First-principles data

* CdIn4As4Se in R3m: r2SCAN+rVV10 density ρ 5.60 g cm⁻³, formation energy with respect to competing phases 8 meV/atom, crystal binding energy relative to isolated atoms 3.11 eV per atom
* YHgIO6 in P312: r2SCAN+rVV10 density ρ 6.80 g cm⁻³, formation energy with respect to competing phases 105 meV/atom, crystal binding energy relative to isolated atoms 3.94 eV per atom
* BeAl2O4 in Imma: DFT (r2SCAN) density ρ 3.69 g cm⁻³, formation energy with respect to competing phases 69 meV/atom, crystal binding energy relative to isolated atoms 6.36 eV per atom [expt.: BeAl2O4 (chrysoberyl, orthorhombic, Pnma): density = 3.6997 g/cm³ (X-ray)]
* Ba2PtAu2 in Amm2: DFT (r2SCAN) density ρ 9.72 g cm⁻³, formation energy with respect to competing phases 47 meV/atom, crystal binding energy relative to isolated atoms 4.12 eV per atom, D(EF) 0.40 per eV per atom